Simulation summary

| Formula | System | Theory | Remark | Theoretical gap of the cell at Γ (at the transition state) [eV] |
|---|---|---|---|---|
| amorphous hydrogenated silicon carbonitride (a-SiCN:H) containing 39 at.% hydrogen (Si$_{36}$N$_{22}$C$_{28}$H$_{54}$ model) | reaction Si-N + HBr → Si-Br + H-N of one molecule with one Si-N bond, for one typical Si–N bond of length 1.77 Å, Si bound to 3 N and 1 C, departing N bound to 3 Si, Si–N–Si angles of 118° and 122° to this bond | r²SCAN+rVV10 | the glass is a bond-switching model; the highest of 2 saddles | 4.04 |